Computed values

Compound & Space group & System & Method & Result \\
\hline
V$_2$ZrCaO$_8$ & #119 & titanium dopant on a vanadium site (site 1 of 2), 1 in every 6 substituted & PBEsol & substitutional energy 1.11 eV \\
CuAg$_2$ & #164 & nickel dopant on a silver site (site 2 of 3), 1 in every 24 substituted & HSE06 & substitutional energy 0.86 eV \\
MoSiGe & #153 & - & optB86b-vdW & strong-absorption edge at α = 10 × 10⁴ cm⁻¹ 0.959 eV; power reflection coefficient at 589 nm 53.66 %; 193 nm refractive index 1.963; extinction coefficient k at 193 nm 3.769 \\
Cu$_4$RhNb & #216 & iridium dopant on a rhodium site, 1 in every 4 substituted & vdW-DF-cx & electronic density of states near the Fermi level (within about 0.4 eV) 0.408 states/eV per atom \\
Ca6Cu2PdAu3 & Cmmm & - & PBEsol & longitudinal acoustic velocity (polycrystalline average) 3.550 km s⁻¹; v$_t$ (polycrystal) 1.883 km s⁻¹; elastic-constant Debye temperature T$_D$ 223.7 K \\
Bi$_3$SnLa$_8$Te$_4$ & #166 & neutral tellurium-site vacancy (site 2 of 2), 32-atom supercell, referenced to the pure elements & PBEsol & defect formation enthalpy ΔH$_f$ 4.21 eV \\
BiZr & #198 & neutral interstitial nitrogen, 32-atom simulation cell & r2SCAN & maximum displacement of a host atom from its unrelaxed position 0.236 Å \\
Pt9ZnIn2 & P4/mmm & neutral Pt-on-In antisite, 24-atom cell & r2SCAN & mean outward relaxation of the nearest neighbours around the defect -0.022 Å; maximum displacement of a host atom from its unrelaxed position 0.049 Å \\